First-principles data

| compound | symmetry | method | result |
|---|---|---|---|
| monoclinic CuF2·2H2O | No. 12 | r²SCAN+U+rVV10 | average Bader charge of Cu 1.41 e; average Bader charge of O -1.26 e; average Bader charge of H 0.66 e; average Bader charge of F -0.77 e |
| tetragonal La2Pt4Ge3Bi | No. 115 | DFT-r2SCAN | density of states at the Fermi level with spin-orbit coupling 0.57 per eV per atom |